- RhAl (Pm-3m), interstitial I, under 1 bar of I2, if no compound forms: PBEsol on rescaled r2SCAN geometries (remark: not checked against measurements; the small cell strains the interstitial, raising its energy) log10 of the iodine solubility (atoms per host atom) at 100 °C -160.5, log10 of the iodine solubility (atoms per host atom) at 400 °C -91.0, log10 of the iodine solubility (atoms per host atom) at 800 °C -58.7
- cubic Al2Pt (Fm-3m, no. 225), iodine at an interstitial site (I_i), I pushes one Pt aside and takes its lattice position, I2 atmosphere at 1 bar, barring compound formation: r2SCAN meta-GGA (remark: not checked against measurements; the lowest interstitial has a host atom off its site, which may take a high barrier to reach; in the undisturbed crystal it would dissolve less, bind to vacancies much more strongly and perhaps move faster) log10 of the iodine solubility (atoms per host atom) at 100 °C -35.4, log10 of the iodine solubility (atoms per host atom) at 400 °C -21.4, log10 of the iodine solubility (atoms per host atom) at 800 °C -14.9
- Pd (Fm-3m), I trapped at a vacancy, vacancies in equilibrium, under 1 bar each of HI and H2, if no compound forms: r2SCAN meta-GGA (remark: not checked against measurements; run without spin, though r2SCAN would give the crystal moments) log10 of the iodine solubility (atoms per host atom) at 100 °C -13.8, log10 of the iodine solubility (atoms per host atom) at 400 °C -9.7, log10 of the iodine solubility (atoms per host atom) at 800 °C -7.7
- cubic CoSi (P213, no. 198), iodine at an interstitial site (I_i), I pushes one Si aside and takes its lattice position, I2 atmosphere at 1 bar, barring compound formation: PBEsol on rescaled r2SCAN geometries (remark: not checked against measurements; the small cell strains the interstitial, raising its energy) log10 of the iodine solubility (atoms per host atom) at 100 °C -155.5, log10 of the iodine solubility (atoms per host atom) at 400 °C -88.4, log10 of the iodine solubility (atoms per host atom) at 800 °C -57.3
- tetragonal IrO2 (P42/mnm, no. 136), iodine at an interstitial site (I_i), p(HI) = p(H2) = 1 bar, assuming no compound formation: RPBE on rescaled r2SCAN geometries (remark: not checked against measurements; the small cell strains the interstitial, raising its energy) log10 of the iodine solubility (atoms per host atom) at 100 °C -121.6, log10 of the iodine solubility (atoms per host atom) at 400 °C -70.0, log10 of the iodine solubility (atoms per host atom) at 800 °C -46.0